crystal & space group & system & theory & remark & pairing energy for Al$_{\mathrm{Hf}}^{×}$ + La$_{\mathrm{Hf}}^{×}$ → (Al$_{\mathrm{Hf}}$-La$_{\mathrm{Hf}}$)$^{×}$ (energy released on pairing) [eV] \\
\hline
monoclinic HfO2 & P21/c & Al on Hf's site next to La on Hf's site & r2SCAN & the host may rearrange around Al_Hf–La_Hf(0) & 1.76 \\